{"formula": "Pt(111) (clean surface)", "case": "reaction Ru(tmm)(CO)3 → C7H5O3Ru* + H* (by C-H scission; Ru(tmm)(CO)3 = tricarbonyl(trimethylenemethane)ruthenium) at a full inhibitor layer of aniline (bound by aniline → aniline*; 1.8 per nm²), 1.67 nm² supercell", "xc": "r2SCAN+rVV10", "remark": "the inhibitors move aside, over an unknown barrier", "reacting C-H distance at the transition state [Å]": 1.54, "reacting H-Pt distance at the transition state [Å]": 1.60, "reacting C-Pt distance at the transition state [Å]": 3.10}